Computed values

Q: What does r2SCAN+rVV10 give for a surface In atom (bonded to 5 O, and to N of the adsorbate; 1.6 Å below the adsorbate-free surface's top heavy atom) beside reacted Hf(NMe2)4 (turned into C8H25HfN4 (with H from the slab, on In and O)) on hydroxylated bixbyite In2O3(111), with 3.4 bridging OH per nm² (coverage 0.56 per nm²) (remark: other products may be lower)?
A: The shortest In–O bond length is 2.12 Å, the In-O bond length (max) is 2.30 Å and the indium–nitrogen bond distance to the adsorbate is 2.32 Å.

Q: What does TASK give for the oxygen vacancy with an added fluorine atom near the interface of orthorhombic Hf0.5Zr0.5O2(100) deposited on amorphous SiO2 (within non-crystalline SiO2, 1.9 Å from interface no. 1) (remark: one site in one model; shallow levels aren't counted)?
A: The favored charge state at E_F = E_V of orthorhombic Hf0.5Zr0.5O2 is 1 e and the lowest-energy charge state with the Fermi level at the conduction-band minimum of orthorhombic Hf0.5Zr0.5O2 is -1 e.

Q: What does LAK on r2SCAN geometries give for an O atom (bonded to 1 Ga and 3 Zn at 1.84 to 2.16 Å) in amorphous phase of In-Ga-Zn-O with 1:4:1 cation stoichiometry (defect-free quenched configuration #8) (remark: such values missed their lab check; a learned potential made the glass; the sign means little, as η is near 1)?
A: The ¹⁷O QCC (C_Q) is -3.17 MHz.

Task: estimate the rev-vdW-DF2 result for the surface reaction (CH3)2NNH2_ads → CH3N(CH2)NH2_ads + H_ads on Mo(110) with 10.7 × 10¹⁴ cm⁻² of preadsorbed CO (1.12 nm² surface supercell) (remark: this method missed its lab check on clean surfaces' barriers; the barrier may be too high, as the path starts above the reactants' lowest state; any barrier to entering the layer is left out; further bonds break past the saddle).
Answer: transition-state energy relative to the gas-phase reactant -0.01 eV

Q: What does r2SCAN+rVV10 give for SiH2(NHtBu)2 adsorbed on fluorinated bixbyite Y2O3(111), with 3.1 bridging F per nm² (coverage 0.52 per nm², intact)?
A: The deformation energy of the surface is 0.46 eV, the E(adsorbate in adsorbed geometry) − E(relaxed free adsorbate) is 1.87 eV, the adsorbate-surface interaction energy E_int at the adsorbed geometry is -4.46 eV and the ΔE_c,nl on adsorption (nonlocal dispersion term) is -0.72 eV.

Q: What does r2SCAN on HSE06 geometries give for Rh on the Hf site in ordered Hf0.5Zr0.5O2 (Pc) (polar orthorhombic phase, Hf and Zr in alternate (001) planes, charge +1, spin 1, about C1 symmetry, nucleus: O with 1 Rh at 2.04 Å, 2 Zr at 2.14 to 2.27 Å and 1 Hf at 2.40 Å, 2.04 Å from the atom with the most spin) (remark: in a test radical the isotropic part was over 25% off the all-electron value)?
A: The isotropic hyperfine parameter a for ¹⁷O is -10.6 MHz and the axial component of the ¹⁷O hyperfine tensor, (A∥ − A_iso)/2 is -7.20 MHz.

Q: What does PBEsol + harmonic transition-state theory on rescaled r2SCAN geometries and vibrations give for N diffusing interstitially in gold (Fm-3m) (at 1 bar N2, assuming a dilute solution and no compound formation) (remark: the same calculation in r2SCAN missed its lab check on diffusivities)?
A: The base-10 logarithm of the permeability in atoms per meter per second at 100 °C is -40.3, the base-10 logarithm of the permeability in atoms per meter per second at 400 °C is -14.1 and the base-10 logarithm of the permeability in atoms per meter per second at 800 °C is -1.9.

Q: What does LAK on r2SCAN geometries give for an O atom (bonded to 1 In and 3 Zn at 1.91 to 2.08 Å) in amorphous In-Zn oxide (In:Zn = 1:2) (defect-free, quenched sample 3) (remark: such values missed their lab check; a learned potential made the glass)?
A: The ¹⁷O QCC (C_Q) is 2.68 MHz.

Q: What does RPBE//rev-vdW-DF2 give for the reaction Al(N(CH3)2)3* → Al(N(CH3)2)2* + N(CH3)2* on Al/Ni-terminated NiAl(110) precovered with 2.4 acac per nm² (1.64 nm² cell, acac: acetylacetonate)?
A: The transition-state energy relative to the gas-phase reactant is 4.58 eV and the transition-state destabilization relative to the clean surface, both energies referenced to the gas (positive = less stable) is 4.69 eV.

Q: What does hybrid DFT (HSE06) give for Zn on the Ge site in rutile germanium dioxide (P42/mnm) (spin state with total moment 1 μB for defect charge -1 and 0 μB for defect charge -2) (remark: such values missed their lab check)?
A: The emission bandwidth at 0 K for electron capture by a center of charge -1 is 0.56 eV.

Task: estimate the HSE06-D3(BJ)//r2SCAN+rVV10 result for the etch step *Ga + *AsH2 + HBr(g) → *Ga-Br + AsH3(g) (HBr turning AsH2 into AsH3; once the site has reacted with 2 HBr) on uncovered GaAs (110) crystal face (1.35 nm² supercell) (remark: not checked against measurements; a better way to the gas may need less).
Answer: energy required to desorb the volatile reaction product 1.22 eV

Task: estimate the r2SCAN+rVV10 result for the band of the skeletal bend at C bonded to O and Ru (mixed with the skeletal bend at Ru bonded to seven C and O; skeletal bend at CH bonded to two C and Ru; the highest in wavenumber of 3 such; 2 modes per cell) at the reacting site before the step O-Ru(C5H5)(CO)2* + H2O → O-Ru(OH)(CO)2* + CpH (earlier: RuCpEt(CO)2 binds at O-H and loses Et as C2H6) on OH-terminated α-cristobalite SiO2(101) with 4.9 single Si-OH groups per nm² (1.6 nm² supercell) (remark: such values missed their lab check in r2SCAN+rVV10).
Answer: min. harmonic freq. in the band 579 cm-1 and ν̃_harm of the band's highest-wavenumber component 594 cm-1

Q: What does HSE06 on r2SCAN geometries give for an O atom (bonded to 3 In; 3.62 Å from the defect) at an O vacancy (charge +2; the missing O was bonded to 2 In and 1 Ga; nearest metals Ga at 2.1 Å, In at 2.3 Å, In at 2.4 Å, In at 3.4 Å and In at 3.6 Å) in amorphous In-Ga-O with In:Ga = 2:1 (remark: such values missed their lab check; a learned potential made the glass)?
A: The ¹⁷O QCC (C_Q) is 5.92 MHz.

Task: estimate the PW6B95-D3(BJ)//ωB97X-D3(BJ) result for the abstraction reaction WBr5 + SiCl3 → WBr4 + SiBrCl3 in the gas phase (remark: the same calculation in ωB97M-V missed its lab check on transition metals' reaction enthalpies; strong spin-orbit coupling is left out).
Answer: heat of reaction ΔH at 298 K -189.3 kJ/mol

Q: What does HSE06 on r2SCAN geometries give for an O atom (bonded to 2 In and 2 Zn; 3.27 Å from the defect) at an O vacancy (charge 0; the missing O was bonded to 2 In and 2 Zn; nearest metals In at 1.5 Å, Zn at 2.0 Å, In at 2.5 Å, Zn at 2.5 Å and Zn at 3.3 Å) in amorphous In-Zn-O with In:Zn = 1:5 (remark: such values missed their lab check; a learned potential made the glass; includes a lasting rearrangement of the glass)?
A: The ¹⁷O QCC (C_Q) is 3.49 MHz.

Q: What does r2SCAN+rVV10 give for ZrCl4 on GaN(0001) with one in four top Ga atoms left bare and the other three H-capped (intact molecule, surface coverage 0.95 nm^-2) (remark: the slab has an unscreened polarization field; a bond of the surface opens)?
A: The net QTAIM charge of the adsorbate is -0.01 e and the vacuum level shift upon adsorption is -0.23 eV.

Task: estimate the PBEsol ΔSCF on r2SCAN+rVV10 geometries result for an I atom (bonded to Si of the surface) of reacted SiH2I2 (split into FH2ISi (with F from the slab, with no bond to the surface) and I (on Si)) on Si(100)-(2×1), with one F on each dimer atom (coverage 0.85 per nm²) (remark: not checked against measurements; other products may be lower).
Answer: I 3d5/2 core-level shift (CLS) from the line of I bound to Si in gas-phase SiH2I2 -0.95 eV

Q: What does harmonic transition-state theory on optB88-vdW//rev-vdW-DF2 give for HCOOH* → COOH* + H* on acac-precovered Ru(0001) (2.5 acac/nm²) (1.59 nm² cell, acac: acetylacetonate) (remark: the same calculation in rev-vdW-DF2 missed its lab check on clean surfaces' barriers; any barrier to entering the layer is left out; the saddle is mainly another motion than the bond's breaking)?
A: The log10 of the reactive sticking coefficient at 300 °C, neglecting site blocking by the layer is -0.5.

Task: estimate the PBEsol on r2SCAN geometries result for an interstitial Co atom in amorphous hydrogenated silicon carbonitride, a-SiCN:H, containing 21 at.% H (+2 charge state, Fermi level at the middle of the gap, averaged over supercells using the most stable site in each) (remark: not checked against measurements; the glass is a bond-switching model; the guest binds to a flaw of the glass in some cells; the glass settled further in some cells; this method may prefer other sites).
Answer: incorporation energy with respect to bulk Co 2.68 eV and solution energy referenced to the isolated Co atom -3.14 eV

Task: estimate the ωB97M-V/C-PCM//B3LYP-D4 result for the splitting of the Si–Si bond of the SiGeSn model cluster Si(SiH3)(SnH3)(OH)-SiH3 in water with HF2⁻ as the etching species (3 additional explicit water molecules, 1 M etchant, associative mechanism) (remark: this method missed its lab check).
Answer: Gibbs free energy of the first intermediate (adduct) relative to the separated reactants at 25 °C 14.0 kJ/mol, second-intermediate free energy referenced to the free reactants (bond broken, entering group bonded to the centre, 25 °C) 67.5 kJ/mol and Gibbs free energy of TS3 (H transfer) relative to the separated reactants at 25 °C 71.7 kJ/mol

Q: What does DFT (r2SCAN) give for the O-vacancy pair (O_Se–Vac_W) in 2H-tungsten diselenide (P63/mmc) (2H polytype, at the measured lattice, charge -3, Cs symmetry, local vibrational mode: the 4th highest of 4, mostly of atoms other than the defect's O, in a phonon gap) (remark: its lab check passed, but had no case like this)?
A: The harmonic frequency ω is 155 cm-1.

Q: What does ωB97M-V/SMD//B3LYP-D4 give for the aqueous cleavage of the Si-O bond of SiH(CH3)2-OSiH3 (a cluster model of a silylated oxide or low-k film) by OH⁻ (3 further explicit waters, etchant at 1 mol/L, associative path) (remark: this method missed its lab check; the change with temperature is unreliable)?
A: The free energy of activation ΔG_act (80 °C, max. rise from reactants or any prior minimum) is 66.1 kJ/mol and the log₁₀(k_TST/s⁻¹) per bond (80 °C, [etchant] = 1 M) is 3.1.

Task: estimate the hybrid DFT (HSE06) result for the Ca-Mg pair (Ca_Al–Mg_Al) in wurtzite aluminum nitride (charge -1, spin 1/2, about Cs symmetry, nucleus: Al with 4 N at 1.86 to 1.89 Å, 1.86 Å from the atom with the most spin, mean of 2 alike) (remark: the isotropic part lacks core polarization).
Answer: isotropic component of the aluminum-27 hyperfine interaction -29.2 MHz and ²⁷Al dipolar hyperfine coupling b (A_∥ = a_iso + 2b) 0.99 MHz

Q: What does r2SCAN+rVV10 give for Mg substituting for Ga at the 180° domain wall on (11-20) in wurtzite GaN (armchair-type inversion boundary, defect charge -1, wall area per defect 114 Å²) (remark: not checked against measurements; uncorrected for its images' field, which can attract the wall)?
A: The binding energy between defect and domain wall, E_b > 0 for attraction is 0.037 eV and the absolute energy difference between the two domains is 0.000 eV.